{"compound": "MoHfSi", "space_group": "Pnma", "system": "(210) face", "method": "PET-MAD, on structures that it relaxed and DFT didn't", "remark": "on (210), N next to Hf and Mo, H to Mo", "barrier to splitting adsorbed NH3 by a learned potential, which relaxed the structures [eV]": 0.84, "transition-state energy for splitting NH3 by a learned potential, which relaxed the structures [eV]": -0.539}